DFT results

cubic WV4Al (space group F-43m)
functional: HISS+SOC
calculated energy band gap: 0.0 eV

orthorhombic FeNiZn4CdAg (space group Pmm2), 2 + 2 superlattice
functional: r²SCAN
average DOS within approximately ±0.4 eV of the Fermi level: 0.414 states/eV per atom
spin polarisation near the Fermi level: -21.47 %
maximum site-projected spin moment: 2.726 μ_B